Within MACE-MPA-0 (machine-learned potential), the neutral Se(Pb) defect (next to 4 Se and 2 Te) in Pb2Sn4Se3Te3 (space group P2/m) (24-atom cell, from the pure elements) is found to have a formation energy of 1.62 eV.
Within LDA, SnCSi6 (space group Pm) is found to have a transverse speed of sound in a polycrystal of 4.484 km/s and an elastic Debye temperature of 561.5 K.
The (100) facet of zirconium oxide (ZrO2) (space group P42/nmc) (5.4 Å film) was studied in PBE, where its calculated smallest direct gap equals 2.546 eV. In experiments on ZrO2 (tetragonal, P42/nmc), the smallest direct gap is 5.87 eV (film, nanostructure, 5 nm layers in Al2O3 nanolaminate, Al2O3 absorption subtracted, optical transmission and reflection).
La2YScO6 (space group Pm) was studied in MACE-MPA-0 (machine-learned potential), where its volume equals 16.9 Å³ per atom.